Simulation summary

copper, oxygen diffusing interstitially, path: the lowest for long-range travel
functional: RPBE
migration barrier: 0.48 eV

YAl3N4 [Cm], Sb on Al's site, an ordered alloy, on the 2a site with 4 N neighbours at a mean 1.96 Å
functional: DFT (r2SCAN)
minimum Sb–N interatomic distance in charge state +1: 2.07 Å
off-center distance of the Sb dopant, charge state +1: 0.07 Å
minimum Sb–N interatomic distance in charge state 0: 2.10 Å
off-center distance of the Sb dopant, charge state 0: 0.17 Å
minimum Sb–N interatomic distance in charge state -2: 2.24 Å
off-center distance of the Sb dopant, charge state -2: 0.49 Å

amorphous InGaZnO4 film surface with an areal OH density of 6.9/nm², reaction O-H* + Ru(EtCp)2 → O-Ru(EtCp)* + EtCpH (Ru(EtCp)2 = bis(ethylcyclopentadienyl)ruthenium) at a full inhibitor layer of butanethiol (bound by BuSH + OH* → C4H9S* + H2O; 5.2 per nm²), less one molecule per cell,, supercell area of 1.16 nm²
functional: r²SCAN+rVV10
remark: a spectator ligand has slipped on or left its metal; one patch of a glass that a learned potential made; the reference layer relaxed to a lower form; the slab has a lower form
reacting H···C separation at the transition state: 1.14 Å
reacting Ru···O separation at the transition state: 3.28 Å
reacting O···H separation at the transition state: 1.76 Å
d(Ru–C)_TS, shortest of 5 reacting pairs: 2.15 Å
transition-state Ru···C separation, maximum of 5 reacting pairs: 2.37 Å

surface reaction cyclo[CH(SiCl3)CHCHCHCH](ads) → cyclo[CH(SiCl2)CHCHCHCH](ads) + Cl(ads) on PtSi(011) (Si termination, b < a < c setting)
functional: r²SCAN+rVV10//rev-vdW-DF2
remark: the same calculation in rev-vdW-DF2 missed its lab check
transition-state energy relative to the adsorbed reactant: 1.12 eV
TS energy vs. gas-phase reactant: -1.40 eV